- TiMo (Imma): r²SCAN 400–700 nm absorption cross section per volume of a sphere in water in the small-particle limit 10 μm²/μm³, 700–1350 nm absorption cross section per volume of a sphere in water in the small-particle limit 4.8 μm²/μm³
- V3W4Mo (P4/mmm): r²SCAN 400–700 nm absorption cross section per volume of a sphere in water in the small-particle limit 11 μm²/μm³, 700–1350 nm absorption cross section per volume of a sphere in water in the small-particle limit 4.2 μm²/μm³
- LaYPd3 (Cmcm): r²SCAN 400–700 nm absorption cross section per volume of a sphere in water in the small-particle limit 15 μm²/μm³, 700–1350 nm absorption cross section per volume of a sphere in water in the small-particle limit 7.7 μm²/μm³
- CoRuGa2 (P4/mmm): r²SCAN 400–700 nm absorption cross section per volume of a sphere in water in the small-particle limit 18 μm²/μm³, 700–1350 nm absorption cross section per volume of a sphere in water in the small-particle limit 6.8 μm²/μm³
- HfNb4In (Cmmm): r²SCAN 400–700 nm absorption cross section per volume of a sphere in water in the small-particle limit 14 μm²/μm³, 700–1350 nm absorption cross section per volume of a sphere in water in the small-particle limit 3.9 μm²/μm³
- Ba2TlIn (Amm2): r²SCAN 400–700 nm absorption cross section per volume of a sphere in water in the small-particle limit 17 μm²/μm³, 700–1350 nm absorption cross section per volume of a sphere in water in the small-particle limit 5.4 μm²/μm³
- HfMoCo4 (F-43m): r²SCAN 400–700 nm absorption cross section per volume of a sphere in water in the small-particle limit 10 μm²/μm³, 700–1350 nm absorption cross section per volume of a sphere in water in the small-particle limit 3.3 μm²/μm³
- V3Cu2 (I4/mmm): r²SCAN 400–700 nm absorption cross section per volume of a sphere in water in the small-particle limit 10 μm²/μm³, 700–1350 nm absorption cross section per volume of a sphere in water in the small-particle limit 3.7 μm²/μm³
- BaPtSn2Ge (I4mm): r²SCAN 400–700 nm absorption cross section per volume of a sphere in water in the small-particle limit 14 μm²/μm³, 700–1350 nm absorption cross section per volume of a sphere in water in the small-particle limit 5.6 μm²/μm³
- Sr4IrAu (P4/mmm): r²SCAN 400–700 nm absorption cross section per volume of a sphere in water in the small-particle limit 39 μm²/μm³, 700–1350 nm absorption cross section per volume of a sphere in water in the small-particle limit 5.9 μm²/μm³
- YMg4Cu (Pmma): r²SCAN 400–700 nm absorption cross section per volume of a sphere in water in the small-particle limit 18 μm²/μm³, 700–1350 nm absorption cross section per volume of a sphere in water in the small-particle limit 3.4 μm²/μm³
- ScCu4Zn2 (I4/mmm): r²SCAN 400–700 nm absorption cross section per volume of a sphere in water in the small-particle limit 21 μm²/μm³, 700–1350 nm absorption cross section per volume of a sphere in water in the small-particle limit 4.0 μm²/μm³
- Hf3NiAl2N (Fd-3m): r²SCAN 400–700 nm absorption cross section per volume of a sphere in water in the small-particle limit 17 μm²/μm³, 700–1350 nm absorption cross section per volume of a sphere in water in the small-particle limit 4.9 μm²/μm³
- MgAgGa4 (F-43m): r²SCAN 400–700 nm absorption cross section per volume of a sphere in water in the small-particle limit 6.8 μm²/μm³, 700–1350 nm absorption cross section per volume of a sphere in water in the small-particle limit 1.1 μm²/μm³
- YMgBi2 (P4/nmm): r²SCAN+rVV10 400–700 nm absorption cross section per volume of a sphere in water in the small-particle limit 11 μm²/μm³, 700–1350 nm absorption cross section per volume of a sphere in water in the small-particle limit 6.0 μm²/μm³
- SrCa3Pd (Amm2): r²SCAN 400–700 nm absorption cross section per volume of a sphere in water in the small-particle limit 60 μm²/μm³, 700–1350 nm absorption cross section per volume of a sphere in water in the small-particle limit 6.4 μm²/μm³